Calculated properties

HgSnZn<sub>2</sub>Te<sub>4</sub> (mercury tin zinc telluride) in #82 by GGA-PBEsol (remark: doubtful: the cell is unstable against strain in DFT) → elastic constant C11 50.23 GPa, elastic constant C12 38.46 GPa, elastic constant C13 35.14 GPa, elastic constant C33 44.30 GPa, elastic constant C44 -13.45 GPa